First-principles data

Compound; Space group; System; Theory; Remark; Result
Ar–Br pair (neutral atoms, isolated); -; lowest electronic state located, positive if the negative end points away from Br; scalar-relativistic r²SCAN; -; "electric dipole moment μ(r = 1.8 Å) -2.27 D; electric dipole moment μ(r = 2 Å) -2.17 D; electric dipole moment μ(r = 2.2 Å) -1.89 D; electric dipole moment μ(r = 2.4 Å) -1.55 D; electric dipole moment μ(r = 2.6 Å) -1.19 D; electric dipole moment μ(r = 2.8 Å) -0.87 D"
second transition state in the aqueous cleavage of the Si-O bond of SiH-O at a corner of the cage Si4O6, whose other corners bear H (a cluster model of hydrogen silsesquioxane) by OH⁻; -; "3 further explicit waters, etchant at 1 mol/L, associative path; at this point: 2 H transfers"; B3LYP-D4/C-PCM; -; "distance between the central Si and the leaving O 1.786 Å; magnitude of the unstable-mode frequency 650 cm-1"
Σ3 (110)/(114) [1-10] asymmetric tilt grain boundary in aluminum, fcc phase; -; -; r2SCAN meta-GGA; this method missed its lab check; "γGB 0.368 J m⁻²; Vxs/A 0.24 Å"
hydrolysis of the Si–C bond in Si(OH)3-CH2SiH3 (a cluster model of SiC or SiCO) by water in aqueous solution; -; direct reaction in pure water with 2 more waters included explicitly, no intermediate adduct; ωB97M-V/C-PCM//B3LYP-D4; this method missed its lab check; "Gibbs free energy of the reactant complex relative to the separated reactants at 25 °C 9.9 kJ mol⁻¹; Gibbs energy of the transition state relative to the separated reactants (Si-O forms, Si-C breaks and H transfer, 25 °C) 197.4 kJ/mol; relative Gibbs energy of the post-reaction complex (25 °C, separated reactants as zero) -70.5 kJ mol⁻¹"
the asymmetric 54.0° grain boundary (-2 -11 8)/(-4 -1 2) (Σ63) in CsCl-type NiAl; -; -; PBEsol + Landauer transport; "the same calculation in r2SCAN missed its lab check on pure metals' clean boundaries; may depend on the cell's size; may not be converged"; "area-normalized resistance 0.622 fΩ m²; mean electron reflectance with the (-2 -11 8) grain as the incident side 39.4 %; mean electron reflectance with the (-4 -1 2) grain as the incident side 38.7 %; Landauer conductance divided by cross-sectional area 0.6281 ×10¹⁵ S/m²"
gaseous MoO2ClI⁻; -; doublet, anion of: chloroiododioxomolybdenum; ωB97X-D3(BJ); -; "Hirshfeld spin population ρ_spin(Cl) 0.08; Hirshfeld spin population ρ_spin(I) 0.07"
interstitial H near the Al2O3/GaN(0001) interface; -; 2.0 Å inside the amorphous Al2O3 from interface 2, where it meets the N face (000-1) of GaN, charge +1 geometry bonded to 1 O, charge -1 geometry bonded to 2 Al; HSE06 hybrid DFT; one site in one model; "net spin moment of the cell at charge 0 1 μ_B; IAO partial charge on H (charge state 0) 0.04 e; maximum Hirshfeld spin moment on a single atom (H), charge state 0 0.51 μ_B"
aqueous Al(OH)F(H2O)-OAl(OH)2(H2O) + HF2⁻ reaction (Al–O cleavage, Al2O3 cluster model); -; 3 additional explicit waters, etchant concentration 1 mol/L, via initial coordination of the entering group to the metal; r²SCAN-D4/SMD//B3LYP-D4; "this method missed its lab check; the change with temperature is unreliable; the metal has fewer neighbors than in many solids, so may react far more easily than its film; the metal may hold too few waters; ωB97M-V's barriers on metals are below measured ones; forms with a further bridge, which can be much lower, were left out"; log10 k (Eyring, per bond, k in s⁻¹, 80 °C, 1 M etchant) 7.4
β-Si3N4(0001) surface with 6.0 NH2 groups and 6.0 NH groups per nm²; -; "etch step (*N)2SiF2 + HF(g) + iPrOH(g) → (*N)SiF3 + *NH + CH3(CH(CH3)(OH))(g) (HF breaking the Si-N back bond, with iPrOH as the proton's relay; once the site has reacted with 1 HF; the site also has a dative bond to *NH2), 1.50 nm² supercell"; HSE06-D3(BJ)//r²SCAN+rVV10; not checked against measurements; "energy of the separated products relative to the separated reactants -0.52 eV; adsorbed product complex energy with respect to the isolated reactants -1.05 eV"
elementary step CHCHC* + * → CHC* + CH* on Ir(111); -; -; harmonic transition-state theory on r²SCAN+rVV10//rev-vdW-DF2; the same calculation in rev-vdW-DF2 missed its lab check on barriers; "base-10 logarithm of the forward reaction rate constant in s⁻¹ at 200 °C 0.2; base-10 logarithm of the forward reaction rate constant in s⁻¹ at 300 °C 2.5; base-10 logarithm of the forward reaction rate constant in s⁻¹ at 400 °C 4.1; log10 of the reverse rate coefficient in s⁻¹ per surface site at 300 °C, for unit coverages of the reacting species 0.7"
polar orthorhombic (Pca21) HfO2 with Ce on 6.25% of the cation sites; -; clamped to the polar phase's (111) plane at +3% biaxial strain, in its own lowest orientation, one quasi-random Hf30Ce2O64 cell; DFT-LDA; not checked against measurements; computed electronic band gap (counting any defect levels) 2.05 eV
bare NiSi(010), in the setting Pnma, whose b is the shortest axis; -; "C atom (bonded to 2 H, C and Al; one of 2 alike) of intact adsorbed AlEt3, coverage 0.89 per nm²"; PBEsol ΔSCF on r²SCAN+rVV10 geometries; "not checked against measurements; the thin slab distorts; the surface is metastable, as it has a lower form; at best metastable, as a reacted form is lower"; core-level C 1s binding-energy shift (relative to C bonded to 2 H, C and Al in gaseous AlEt3, after adding the adsorbate-free surface's work function) -1.56 eV
amorphous In-Ga-Zn-O (In:Ga:Zn = 4:1:1); -; "In atom (bonded to 5 O; to 4 O without the defect; 3.89 Å from the defect) at an O vacancy holding two H (charge +2; as one H on metal and a hydroxyl; the missing O was bonded to 4 In; nearest metals In at 2.1 Å, In at 2.2 Å, In at 2.3 Å, In at 2.7 Å and In at 3.6 Å)"; r2SCAN meta-GGA; "such values missed their lab check, which had only other elements; a learned potential made the glass; includes a lasting rearrangement of the glass"; "QCC C_Q for In-115 139 MHz; ηQ 0.46"
bare α-quartz SiO2(0001), closed by siloxane bridges; -; band of the Hf-Cl stretch of Cl bonded to Hf (one mode per cell) at the reacting site after the step HfCl4 → HfCl3* + Cl*, 1.4 nm² supercell; rev-vdW-DF2; "not checked against measurements; the product may have lower forms"; IIR per cell (E ⊥ surface) 17 km/mol
AlN(10-10), with one NH2 on each top Al and one H on each top N; -; reaction N-H* + SiMe3(NMe2) → N-SiMe3* + HNMe2 (first ligand exchange), 0.93 nm² cell; transition-state theory on r²SCAN+rVV10; this method missed its lab check on barriers; "log10(k/s⁻¹) from the adsorbed state at 100 °C -11.2; log10(k/s⁻¹) from the adsorbed state at 200 °C -6.2; log10(k/s⁻¹) from the adsorbed state at 300 °C -2.9; log10(k/s⁻¹) from the adsorbed state at 400 °C -0.5"
aqueous-phase hydrolysis of the Ga-O linkage by H3O⁺ in the GaF2(H2O)-OGa(OH)2(H2O) cluster representing Ga2O3; -; 3 extra explicit H2O, [etchant] = 1 M, hydrolysis pathway; PBE0-D3(BJ)/SMD//B3LYP-D4; "this method missed its lab check; the change with temperature is unreliable; the metal has fewer neighbors than in many solids, so may react far more easily than its film; the metal may hold too few waters; ωB97M-V's barriers on metals are below measured ones; forms with a further bridge, which can be much lower, were left out"; "log10 k (Eyring, per bond, k in s⁻¹, 80 °C, 1 M etchant) 7.9; log10 k (Eyring, per bond, k in s⁻¹, 160 °C, 1 M etchant) 6.9"
amorphous In-Ga-Zn-O (In:Ga:Zn = 5:1:3); -; O atom (bonded to 1 In, 1 Ga and 2 Zn at 1.93 to 2.11 Å), pristine, quenched model 3; HSE06 on r²SCAN geometries; "such values missed their lab check; a learned potential made the glass"; ¹⁷O QCC (C_Q) 3.35 MHz
TiSi2; Fddd; La on Ti's site, rich limits set by the pure elements or spontaneous vacancies, ignoring other compounds; r2SCAN meta-GGA; not checked against measurements; "solution energy of La under Ti-rich conditions, relative to bulk La 4.58 eV; solution energy of La under Si-rich conditions, relative to bulk La 2.99 eV"
NMe3 adsorbed on bare Co(0001); -; coverage 1.19 per nm², intact; rev-vdW-DF2; -; min. d(N–Co), adsorbate N to surface Co 2.21 Å
gas-phase reaction Rh2Cl2(PF3)4 → 2 RhCl(PF3)2; -; -; RPBE//PBE0-D3(BJ); not checked against measurements; reaction enthalpy for dissociation at 298 K 144.9 kJ mol⁻¹
amorphous SiOCN with 11 at.% H (Si40O40N18C10H14 model); -; reaction Si-O + H2O → Si-OH + H-O of one molecule with one Si-O bond, attack on one representative Si center with 2 O, 1 N and 1 C neighbors, breaking its 1.63 Å bond to the O that bridges 2 Si at 126°; PBE0-D3(BJ) on r²SCAN+rVV10 geometries; "not checked against measurements; the glass is a bond-switching model"; insertion energy of the intact molecule from the gas phase to a site beside the bond in the empty glass -0.74 eV
the gas-phase dissociation LuBr3 → LuBr2 + Br; -; -; PBE0-D3(BJ)//ωB97X-D3(BJ); not checked against measurements; BDE(0 K) 4.49 eV
surface vacancy on fcc Rh(100); -; bulk-terminated surface; RPBE + transition-state theory with r²SCAN vibrations; the same calculation in r2SCAN missed its lab check on pure metals' adatoms; "log10 of the surface-defect hopping diffusivity in cm²/s at 300 °C -9.9; log10 δD_s (cm³/s) at 100 °C -29.7; log10 δD_s (cm³/s) at 300 °C -22.4; log10 δD_s (cm³/s) at 400 °C -20.3"
a-Al2O3 (7.2 OH/nm²); -; F atom (bonded to Mo, and to Al of the surface) of intact adsorbed MoF6, adsorption density 0.90 nm⁻²; r²SCAN on r²SCAN+rVV10 geometries; "one small patch, and a learned potential made the glass; the surface is metastable, as it has a lower form; includes a rearrangement of the slab; at best metastable, as a reacted form is lower; a bond of the surface opens"; "Bader charge on F in the ground state -0.76 e; QTAIM charge of F in the presence of the core hole, including the hole's charge -0.03 e; number of electrons gained by the adsorbate on core-hole formation from Bader analysis, which overestimates the charge transfer 0.15"